Calculated properties

formula & symmetry & functional & average DOS within approximately ±0.2 eV of the Fermi level [states/eV per atom] & shear modulus (VRH average) [GPa] & polycrystalline Young's modulus (Hill) [GPa] \\
\hline
SrCuOS & Cmcm & DFT (PBEsol) & 0.185 & 31.43 & 80.83 \\